Simulation summary

InP [No. 216], ordered substitutional alloy with Mg occupying 1/8 of the In sites, neutral In7MgP8 cell of symmetry F-43m, in shear on (111) along [11-2], other stresses relaxed by r2SCAN meta-GGA → strain normal to the plane (at 1.4% shear strain) 0.0 %, strain normal to the plane (at 3.5% shear strain) 0.0 %, strain normal to the plane (at 7% shear strain) -0.1 %, strain normal to the plane (at 10.5% shear strain) -0.2 %, strain normal to the plane (at 14% shear strain) -0.4 %, strain normal to the plane (at 17.5% shear strain) -0.6 %
NbN [No. 225], in biaxial tension in (110), equal strains in the plane, free along its normal by r2SCAN meta-GGA (remark: in r2SCAN the structure is unstable, or nearly so, even before it's strained) → strain normal to the plane (at 20% biaxial strain) -12.6 %, strain normal to the plane (at 22% biaxial strain) -12.9 %, strain normal to the plane (at 24% biaxial strain) -13.1 %, strain normal to the plane (at 26% biaxial strain) -13.6 %, strain normal to the plane (at 28% biaxial strain) -14.3 %, strain normal to the plane (at 30% biaxial strain) -14.9 %
CdSe [No. 186], wurtzite structure, in shear on (10-10) along [-12-10], other stresses relaxed by r2SCAN meta-GGA → strain normal to the plane (at 1.4% shear strain) 0.0 %, strain normal to the plane (at 3.5% shear strain) 0.1 %, strain normal to the plane (at 7% shear strain) 0.4 %, strain normal to the plane (at 10.5% shear strain) 0.8 %, strain normal to the plane (at 14% shear strain) 1.4 %, strain normal to the plane (at 17.5% shear strain) 1.9 %
Ti2AlN [P63/mmc], MAX-phase structure, in shear on (0001) along [2-1-10], other stresses relaxed by r2SCAN meta-GGA → strain normal to the plane (at 15.4% shear strain) 2.2 %, strain normal to the plane (at 17.5% shear strain) 2.6 %, strain normal to the plane (at 21% shear strain) 3.2 %